| Crystal | Symmetry | Case | Theory | Remark | E$_{vac}$ − E$_{CBM}$ [eV] |
|---|---|---|---|---|---|
| ordered Ga$_{0.6}$Al$_{0.4}$Sb(100) | C2, no. 5 | 4.8 Å film | rev-vdW-DF2 | - | 4.51 |
| HfS2 | R-3m | sheet, 3 layers | HSE06+D3 | - | 5.01 |
| Pb1 S2 Sn1 | P2$_{1}$/c, no. 14 | two-dimensional crystal, 1 layer | DFT (r2SCAN) | - | 2.70 |
| Rb2CdF2Cl2 | I4/mmm | (100) surface, 4.6 Å film | hybrid DFT (HSE06) | - | 1.84 |
| S4 Sn1 Zr1 | Pmn2$_{1}$, no. 31 | two-dimensional crystal, 2 layers | rev-vdW-DF2 | - | 6.48 |
| Li2CaI4 | C2/m | (110) surface, 4.3 Å film | HSE12s | - | 2.39 |
| Gd1 Lu1 O3(001) | Pnma, no. 62 | 8.4 Å film | DFT-PBEsol | - | 2.80 |
| ordered InTe$_{0.25}$Se$_{0.375}$S$_{0.375}$ | - | two-dimensional crystal | DFT (LDA) | doubtful | 4.47 |
| Cs1 Cu1 F3(101) | P4/mbm, no. 127 | 8.4 Å film | DFT (r2SCAN) | - | 5.12 |
| Si1 Te4 Tl2 Zn1(100) | I$\bar{4}$2m, no. 121 | 4.2 Å film | DFT (r2SCAN) | - | 4.42 |
| Ag1 Cu1 In2 S4(100) | I$\bar{4}$2m, no. 121 | 14.1 Å film | DFT (r2SCAN) | - | 5.46 |
| Ge1 O1 Sr3(001) | Pnma, no. 62 | 7.1 Å film | DFT-PBEsol | - | 1.95 |